Calculated properties

HSE06 on r²SCAN geometries run on amorphous In-Ga oxide (In:Ga = 1:2), O atom (bonded to 3 Ga; 2.74 Å from the defect) at an O vacancy holding one H (charge -1; as H on metal; the missing O was bonded to 3 Ga; nearest metals Ga at 1.6 Å, Ga at 2.1 Å, Ga at 2.9 Å, In at 3.1 Å and In at 3.4 Å) (remark: such values missed their lab check; a learned potential made the glass; metals trap two of the electrons, and in HSE06 such forms are almost never as stable as charge +1; includes a lasting rearrangement of the glass) finished: quadrupole coupling C_Q of ¹⁷O = 6.90 MHz
HSE06 on r²SCAN geometries run on a-In–Ga–Zn–O with cation ratio In:Ga:Zn = 2:1:2, O atom (bonded to 2 In and 1 Zn; 3.01 Å from the defect) at interstitial H (charge -1; as H on metal; nearest metals Zn at 1.6 Å, In at 2.1 Å, In at 2.6 Å, In at 3.0 Å and In at 3.4 Å) (remark: such values missed their lab check; a learned potential made the glass; usually not the lowest form at this charge) finished: quadrupole coupling C_Q of ¹⁷O = 4.65 MHz
LAK on r²SCAN geometries run on a-In–Ga–Zn–O with cation ratio In:Ga:Zn = 1:4:1, O atom (bonded to 2 Ga and 1 Zn; 2.62 Å from the defect) at an O vacancy holding two H (charge +2; as one H on metal and a hydroxyl; the missing O was bonded to 3 Ga; nearest metals Ga at 1.5 Å, Zn at 2.9 Å, Ga at 3.0 Å, Ga at 3.0 Å and Ga at 3.0 Å) (remark: such values missed their lab check; a learned potential made the glass; includes a lasting rearrangement of the glass) finished: quadrupole coupling C_Q of ¹⁷O = 4.64 MHz
r2SCAN meta-GGA run on In2O3 with an amorphous structure, O atom (bonded to 4 In; 2.48 Å from the defect) at an O vacancy (charge +2; the missing O was bonded to 3 In; nearest metals In at 2.1 Å, In at 2.2 Å, In at 2.5 Å, In at 3.4 Å and In at 3.8 Å) (remark: such values missed their lab check; a learned potential made the glass) finished: quadrupole coupling C_Q of ¹⁷O = 3.39 MHz, field-gradient asymmetry η = 0.34
r2SCAN meta-GGA run on a-In–Ga–Zn–O with cation ratio In:Ga:Zn = 3:1:1, O atom (bonded to 3 In and 2 Zn; to 3 In and 1 Zn without the defect; 2.79 Å from the defect) at an O vacancy holding two H (charge 0; as two H on metals; the missing O was bonded to 3 In and 1 Zn; nearest metals In at 2.1 Å, In at 2.1 Å, Zn at 2.3 Å, In at 2.5 Å and Zn at 2.9 Å) (remark: such values missed their lab check; a learned potential made the glass) finished: quadrupole coupling C_Q of ¹⁷O = -1.29 MHz, field-gradient asymmetry η = 0.41
LAK on r²SCAN geometries run on amorphous Ga-Zn oxide (Ga:Zn = 1:1), O atom (bonded to 2 Ga and 2 Zn; 3.68 Å from the defect) at interstitial H (charge +1; as a hydroxyl; nearest metals Ga at 2.4 Å, Zn at 2.4 Å, Ga at 3.0 Å, Zn at 3.1 Å and Zn at 3.5 Å) (remark: such values missed their lab check; a learned potential made the glass) finished: quadrupole coupling C_Q of ¹⁷O = 2.37 MHz
r2SCAN meta-GGA run on amorphous ternary oxide containing indium and zinc in a mole ratio of 1 to 2, O atom (neighbours Zn at 1.97 Å (which has 4 O), In at 2.07 Å (5 O), Zn at 2.10 Å (5 O), Zn at 2.41 Å (4 O); 2.37 Å from the defect) at an O vacancy (charge +2; the missing O was bonded to 2 In and 2 Zn; nearest metals Zn at 2.3 Å, Zn at 2.3 Å, In at 2.7 Å, In at 3.0 Å and Zn at 3.0 Å) (remark: such values missed their lab check; a learned potential made the glass) finished: quadrupole coupling C_Q of ¹⁷O = 3.24 MHz, field-gradient asymmetry η = 0.02
r2SCAN meta-GGA run on a-In–Ga–Zn–O with cation ratio In:Ga:Zn = 2:3:1, O atom (bonded to 1 In, 2 Ga and 1 Zn; 3.65 Å from the defect) at interstitial H (charge -1; as H on metal; nearest metals In at 1.9 Å, In at 2.0 Å, Ga at 2.7 Å, In at 3.1 Å and Zn at 3.2 Å) (remark: such values missed their lab check; a learned potential made the glass; usually not the lowest form at this charge; includes a lasting rearrangement of the glass) finished: quadrupole coupling C_Q of ¹⁷O = -2.92 MHz, field-gradient asymmetry η = 0.89
LAK on r²SCAN geometries run on amorphous ternary oxide containing indium and gallium in a mole ratio of 3 to 1, O atom (bonded to 2 In and 2 Ga; 2.83 Å from the defect) at interstitial H (charge -1; as H on metal; nearest metals Ga at 1.7 Å, In at 2.3 Å, Ga at 2.9 Å, Ga at 3.2 Å and In at 3.3 Å) (remark: such values missed their lab check; a learned potential made the glass; usually not the lowest form at this charge) finished: quadrupole coupling C_Q of ¹⁷O = 3.94 MHz
r2SCAN meta-GGA run on amorphous In-Zn oxide (In:Zn = 5:1), O atom (bonded to 3 In; to 4 In without the defect; 2.00 Å from the defect) at an O vacancy (charge 0; the missing O was bonded to 3 In; nearest metals In at 2.3 Å, In at 2.3 Å, In at 2.4 Å, In at 2.8 Å and In at 3.2 Å) (remark: such values missed their lab check; a learned potential made the glass) finished: quadrupole coupling C_Q of ¹⁷O = 4.56 MHz, field-gradient asymmetry η = 0.74
r²SCAN with semicore states run on a-In–Ga–Zn–O with cation ratio In:Ga:Zn = 1:1:4, O atom (bonded to 1 In, 2 Ga and 1 Zn at 1.89 to 2.31 Å), non-defective cell, melt-quench realization 5 (remark: such values missed their lab check; a learned potential made the glass; the sign means little, as η is near 1) finished: quadrupole coupling C_Q of ¹⁷O = 1.57 MHz
HSE06 on r²SCAN geometries run on InGaZnO4 quenched into the amorphous state at 3 K ps⁻¹, O atom (bonded to 1 Ga and 3 Zn; to 2 Ga and 2 Zn without the defect; 2.49 Å from the defect) at an O vacancy with one H 3.4 Å away (charge -1; as H on metal; the missing O was bonded to 2 Ga and 2 Zn; the metals nearest to the vacant site are Zn at 1.3 Å, Zn at 1.6 Å, Ga at 2.3 Å, In at 2.8 Å and Ga at 3.2 Å) (remark: such values missed their lab check; a learned potential made the glass; it may ionize in a larger cell; metals trap two of the electrons, and in HSE06 such forms are almost never as stable as charge +1) finished: quadrupole coupling C_Q of ¹⁷O = 3.51 MHz
r2SCAN meta-GGA run on amorphous ternary oxide containing gallium and zinc in a mole ratio of 1 to 5, O atom (bonded to 4 Zn; 2.85 Å from the defect) at interstitial H (charge -1; as a hydroxyl; nearest metals Zn at 2.4 Å, Zn at 2.6 Å, Zn at 2.7 Å, Zn at 2.7 Å and Zn at 2.7 Å) (remark: such values missed their lab check; a learned potential made the glass; metals trap two of the electrons, and in HSE06 such forms are almost never as stable as charge +1; includes a lasting rearrangement of the glass) finished: quadrupole coupling C_Q of ¹⁷O = -1.81 MHz, field-gradient asymmetry η = 0.52
HSE06 on r²SCAN geometries run on amorphous ternary oxide containing indium and zinc in a mole ratio of 1 to 3, O atom (bonded to 1 In and 3 Zn; 3.98 Å from the defect) at interstitial H (charge -1; as a hydroxyl; nearest metals Zn at 2.5 Å, Zn at 2.6 Å, Zn at 2.7 Å, Zn at 2.7 Å and In at 2.9 Å) (remark: such values missed their lab check; a learned potential made the glass; it may ionize in a larger cell; metals trap two of the electrons, and in HSE06 such forms are almost never as stable as charge +1; includes a lasting rearrangement of the glass) finished: quadrupole coupling C_Q of ¹⁷O = -2.14 MHz
HSE06 on r²SCAN geometries run on amorphous Ga-Zn oxide (Ga:Zn = 2:1), O atom (bonded to 2 Ga and 1 Zn; 3.40 Å from the defect) at interstitial H (charge +1; as a hydroxyl; nearest metals Ga at 2.3 Å, Ga at 2.5 Å, Ga at 2.5 Å, Ga at 2.7 Å and Zn at 2.8 Å) (remark: such values missed their lab check; a learned potential made the glass; includes a lasting rearrangement of the glass) finished: quadrupole coupling C_Q of ¹⁷O = 5.43 MHz
HSE06 on r²SCAN geometries run on amorphous ternary oxide containing indium and gallium in a mole ratio of 1 to 1, O atom (bonded to 2 In and 1 Ga; 3.31 Å from the defect) at an O vacancy (charge 0; the missing O was bonded to 1 In and 2 Ga; nearest metals Ga at 1.4 Å, In at 1.9 Å, Ga at 2.2 Å, In at 3.6 Å and Ga at 3.7 Å) (remark: such values missed their lab check; a learned potential made the glass) finished: quadrupole coupling C_Q of ¹⁷O = 5.42 MHz
HSE06 on r²SCAN geometries run on amorphous In-Ga oxide (In:Ga = 2:1), O atom (bonded to 3 In and 1 Ga; 3.88 Å from the defect) at an O vacancy with one H 4.3 Å away (charge -1; as H on metal; the missing O was bonded to 2 In and 1 Ga; the metals nearest to the vacant site are In at 1.8 Å, In at 2.0 Å, In at 2.2 Å, In at 2.3 Å and In at 3.8 Å) (remark: such values missed their lab check; a learned potential made the glass; it may ionize in a larger cell; metals trap two of the electrons, and in HSE06 such forms are almost never as stable as charge +1) finished: quadrupole coupling C_Q of ¹⁷O = 2.19 MHz
LAK on r²SCAN geometries run on amorphous ternary oxide containing indium and gallium in a mole ratio of 1 to 5, O atom (bonded to 1 In and 2 Ga; 3.23 Å from the defect) at an O vacancy (charge 0; the missing O was bonded to 3 Ga; nearest metals Ga at 1.5 Å, Ga at 1.8 Å, Ga at 2.4 Å, Ga at 2.9 Å and In at 3.6 Å) (remark: such values missed their lab check; a learned potential made the glass) finished: quadrupole coupling C_Q of ¹⁷O = 4.39 MHz
LAK on r²SCAN geometries run on a-In–Ga–Zn–O with cation ratio In:Ga:Zn = 1:3:6, O atom (of a hydroxyl; neighbours Zn at 2.01 Å (which has 4 O), In at 2.24 Å (4 O); H at 0.980 Å; 0.98 Å from the defect) at interstitial H (charge -1; as a hydroxyl; nearest metals Zn at 2.5 Å, Zn at 2.6 Å, In at 2.7 Å, In at 2.8 Å and In at 3.1 Å) (remark: such values missed their lab check; a learned potential made the glass; metals trap two of the electrons, and in HSE06 such forms are almost never as stable as charge +1) finished: quadrupole coupling C_Q of ¹⁷O = -5.22 MHz, field-gradient asymmetry η = 0.79
r2SCAN meta-GGA run on amorphous ternary oxide containing gallium and zinc in a mole ratio of 5 to 1, O atom (bonded to 2 Ga and 1 Zn; 2.42 Å from the defect) at interstitial H (charge +1; as a hydroxyl; nearest metals Ga at 2.5 Å, Ga at 2.5 Å, Ga at 2.8 Å, Zn at 3.1 Å and Zn at 3.3 Å) (remark: such values missed their lab check; a learned potential made the glass) finished: quadrupole coupling C_Q of ¹⁷O = 5.72 MHz, field-gradient asymmetry η = 0.20
LAK on r²SCAN geometries run on a-In–Ga–Zn–O with cation ratio In:Ga:Zn = 4:1:1, O atom (bonded to 3 In and 1 Zn at 2.08 to 2.30 Å), non-defective cell, melt-quench realization 5 (remark: such values missed their lab check; a learned potential made the glass) finished: quadrupole coupling C_Q of ¹⁷O = 1.45 MHz
LAK on r²SCAN geometries run on a-In–Ga–Zn–O with cation ratio In:Ga:Zn = 5:1:6, O atom (bonded to 2 In and 2 Zn; 2.45 Å from the defect) at interstitial H (charge +1; as a hydroxyl; nearest metals Zn at 2.5 Å, Zn at 2.5 Å, Zn at 2.5 Å, Zn at 2.6 Å and Zn at 2.8 Å) (remark: such values missed their lab check; a learned potential made the glass; includes a lasting rearrangement of the glass) finished: quadrupole coupling C_Q of ¹⁷O = -1.83 MHz
LAK on r²SCAN geometries run on amorphous Ga2O3, O atom (bonded to 3 Ga; 3.43 Å from the defect) at an O vacancy (charge +2; the missing O was bonded to 3 Ga; nearest metals Ga at 1.8 Å, Ga at 2.5 Å, Ga at 2.5 Å, Ga at 2.5 Å and Ga at 3.1 Å) (remark: such values missed their lab check; a learned potential made the glass; includes a lasting rearrangement of the glass) finished: quadrupole coupling C_Q of ¹⁷O = 5.83 MHz
LAK on r²SCAN geometries run on amorphous Ga-Zn oxide (Ga:Zn = 1:2), O atom (bonded to 2 Ga and 1 Zn; 2.76 Å from the defect) at interstitial H (charge -1; as a hydroxyl; nearest metals Ga at 2.4 Å, Ga at 2.6 Å, Zn at 2.6 Å, Zn at 2.8 Å and Zn at 3.0 Å) (remark: such values missed their lab check; a learned potential made the glass; metals trap two of the electrons, and in HSE06 such forms are almost never as stable as charge +1) finished: quadrupole coupling C_Q of ¹⁷O = 4.63 MHz